Computed values

Task: estimate the HSE result for Gd$_{2}$GeO$_{5}$ (space group P2$_{1}$/c).
Answer: clamped-ion dielectric permittivity ε(∞) 3.63, optical refractive index 1.91, birefringence 0.031, reflectivity below the band gap 0.097 and electronic dipole polarizability 12.2 Å³ per formula unit
As measured, it has a refractive index of 1.941.

Task: estimate the HSE result for AgAsO$_{3}$ (space group R$\bar{3}$).
Answer: clamped-ion dielectric permittivity ε(∞) 4.01, optical refractive index 2.00, birefringence 0.007, reflectivity below the band gap 0.111 and electronic dipole polarizability 7.12 Å³ per formula unit

Task: estimate the HSE result for CuIn$_{2}$PSe$_{2}$ (space group I$\bar{4}$m2).
Answer: clamped-ion dielectric permittivity ε(∞) 8.60, optical refractive index 2.93, birefringence 0.047, reflectivity below the band gap 0.241 and electronic dipole polarizability 25.3 Å³ per formula unit

Task: estimate the HSE result for Ag2HgSiS4 (space group Pmn21).
Answer: clamped-ion dielectric permittivity ε(∞) 6.01, optical refractive index 2.45, birefringence 0.097, reflectivity below the band gap 0.177 and electronic dipole polarizability 26.7 Å³ per formula unit

Task: estimate the r²SCAN result for TiIrZnAl (space group F$\bar{4}$3m).
Answer: clamped-ion dielectric permittivity ε(∞) 24.6, lattice contribution to the permittivity ε$_{latt}$ 27.2, optical refractive index 4.96, birefringence 0.000, reflectivity below the band gap 0.441 and electronic dipole polarizability 12.1 Å³ per formula unit

Q: What does r²SCAN give for orthorhombic diarsenic pentoxide?
A: The clamped-ion dielectric permittivity ε(∞) is 3.38, the lattice contribution to the permittivity ε$_{latt}$ is 5.54, the optical refractive index is 1.84, the birefringence is 0.050, the reflectivity below the band gap is 0.087 and the electronic dipole polarizability is 9.04 Å³ per formula unit.

Q: What does PBEsol+U give for TiNbO4 (space group P21/c) (remark: has imaginary modes)?
A: The clamped-ion dielectric permittivity ε(∞) is 6.27, the optical refractive index is 2.50, the birefringence is 0.126, the reflectivity below the band gap is 0.184, the electronic dipole polarizability is 10.5 Å³ per formula unit and the highest polar LO phonon frequency is 784 1/cm.

Task: estimate the r²SCAN result for Ag$_{2}$Nb$_{4}$O$_{11}$ (space group Cc).
Answer: clamped-ion dielectric permittivity ε(∞) 6.09, lattice contribution to the permittivity ε$_{latt}$ 139, optical refractive index 2.47, birefringence 0.126, reflectivity below the band gap 0.179 and electronic dipole polarizability 31.3 Å³ per formula unit